MACE-MPA-0 (machine-learned potential) run on orthorhombic VFe₂Pt₆ (space group Fmmm) finished: Voigt–Reuss–Hill shear modulus = 93.43 GPa, isotropic Young's modulus in the Voigt–Reuss–Hill (VRH) scheme = 247.6 GPa, highest phonon frequency at q = 0 for the cell used in the calculation = 263.4 cm^-1, isotropic Poisson ratio (VRH) = 0.325, vL (polycrystal) = 4.617 km/s, speed of sound (shear waves, polycrystal) = 2.351 km/s
r2SCAN+rVV10 run on tetragonal CoAgCu₄ (space group P4mm), neutral cobalt vacancy (VCo), 54-site supercell, all Δμ = 0 relative to the elemental phases (remark: doubtful: it includes the strain energy of another functional's geometry) finished: energy of formation = 0.9 eV